Simulation summary

Sc₂CuPd [Fm-3m], keeping the Sc₂PtPd lattice by GGA-PBEsol (remark: without LO-TO splitting) → highest-frequency Γ mode without LO–TO splitting 237 cm-1
Li2Ta2SeS3 [P3m1], +0.75% uniaxial strain along [1-100] by GGA-PBEsol (remark: without LO-TO splitting) → highest-frequency Γ mode without LO–TO splitting 450 cm-1
AlS [R-3m] by PET-OMAD-S+D3(BJ) (machine-learned potential) (remark: without LO-TO splitting) → highest-frequency Γ mode without LO–TO splitting 498 cm-1
trirutile-type MgTa₂O₆, -3% isotropic strain within the (001) plane by r²SCAN (remark: without LO-TO splitting) → highest-frequency Γ mode without LO–TO splitting 935 cm-1
Sr2PtAu [Amm2] by GGA-PBEsol (remark: without LO-TO splitting) → highest-frequency Γ mode without LO–TO splitting 141 cm-1
HZnOF [Pnma], +3% shear strain between [100] and [010] by PET-OMat-S (machine-learned potential) (remark: without LO-TO splitting) → highest-frequency Γ mode without LO–TO splitting 3531 cm-1
MgAg2Cu [I4/mmm], +1.2% biaxial strain in the (110) plane by EAM (force field) (remark: without LO-TO splitting) → highest-frequency Γ mode without LO–TO splitting 307 cm-1
ordered Sn₀.₄Ge₀.₂Si₀.₄ [R-3m] by GGA-PBEsol (remark: without LO-TO splitting) → highest-frequency Γ mode without LO–TO splitting 392 cm-1